- Cs2Al2SO3 (space group R-3m): LAK E_f -2.51 eV atom⁻¹
- GdIr3 (space group Pm-3m): PBEsol unit-cell edge length a 4.019 Å, density ρ 18.78 g/cm3, mean nearest-neighbor separation 2.842 Å
- SrPbSn2O6 (space group I-42m), -1% [001] uniaxial strain: PBE computed direct gap E_g,dir 1.715 eV
- Ge3Si (space group P-6m2): HSEsol computed E_g 0.84 eV
- Fe3CoPtNi (space group P3m1): LDA (remark: doubtful) electronic DOS in a window of about ±0.2 eV centered on the Fermi energy 1.041 states/eV per atom, spin polarization near the Fermi level -10.41 %
- SrVO2Se (space group P4/mmm): PET-OMat-S (machine-learned potential) lowest optical phonon frequency at Γ (imaginary shown as negative) -317.3 cm⁻¹
- CsCl-type MgPd, +2% [001] uniaxial strain: EAM (force field) (remark: without LO-TO splitting) top zone-centre optical mode 286 cm⁻¹
- Zr2RhGa (space group Pmmm): PET-OMat-S (machine-learned potential) (remark: doubtful: it relaxed to a cell whose proportions differ from the given one's by over 8%) E_f -0.61 eV atom⁻¹